Sr2FeWO6 (strontium iron tungstate) (space group P-1)
functional: r²SCAN+U
minimum W–O interatomic distance: 1.91 angstrom
minimum Fe–O interatomic distance: 2.07 angstrom
minimum Sr–O interatomic distance: 2.53 angstrom

Al2P2Se6 (space group R3)
functional: r²SCAN+rVV10
B/G: 3.24
compressional wave velocity: 3.26 km/s
shear-wave speed cs: 1.52 km/s
average acoustic velocity: 1.71 km/s
θD: 180 K
minimum lattice thermal conductivity: 0.44 W/m·K

La12Pt5Ru2 (space group C2/m)
functional: r²SCAN
μ0M: 0.012 T
P(EF): 11 %

CsFe2SnCl8 (space group C2/m)
functional: r²SCAN+U+rVV10
μ0M: 0.30 T
P(EF): -100 %

Li2MnSbSe4 (space group P2/m)
functional: r²SCAN
Sb NQCC (absolute value): 29.1 MHz
highest zero-field quadrupole resonance frequency of the Sb nuclei: 8.60 MHz

AgF6GaK (space group C2)
functional: r²SCAN
minimum Ga–F interatomic distance: 1.84 angstrom
minimum Ag–F interatomic distance: 2.12 angstrom
minimum K–F interatomic distance: 2.61 angstrom

PoS2 (space group C2/m)
functional: r²SCAN+rVV10
calculated lowest direct bandgap including spin-orbit interaction: 0.83 eV

Li2NbRbS4 (space group I-42m)
functional: r²SCAN+rVV10
electric field gradient Vzz at Rb: -0.116 ×10²¹ V/m²
electric field gradient asymmetry η at the rubidium nucleus: 0.00
Rb NQCC (absolute value): 0.373 MHz
highest zero-field quadrupole resonance frequency of the Rb nuclei: 0.187 MHz
electric field gradient Vzz at Li: 0.154 ×10²¹ V/m²
electric field gradient asymmetry η at the lithium nucleus: 0.00